First-principles data

[LDA] YScSe (P4/nmm), -0.8% biaxial strain in the (001) plane: near-Fermi-level density of states (DOS, window half-width ≈ 0.2 eV) = 0.826 states/eV per atom